Simulation summary

HfTa$_{2}$Sb (001) surface (P4$_{2}$/mmc, No. 131) by r2SCAN+rVV10 → work function φ 4.22 eV
Ba$_{2}$CuO$_{4}$ (001) surface (I4/mmm, No. 139) by DFT (r2SCAN) → work function φ 3.19 eV
orthorhombic PtSi (210) surface by DFT (r2SCAN) → work function φ 5.23 eV; vs experiment: PtSi (Pnma): work function = 5.4 eV (approximate mid-value of reported values)
Hf2AlSi2 (Immm), (010) surface by DFT (r2SCAN) → work function φ 4.37 eV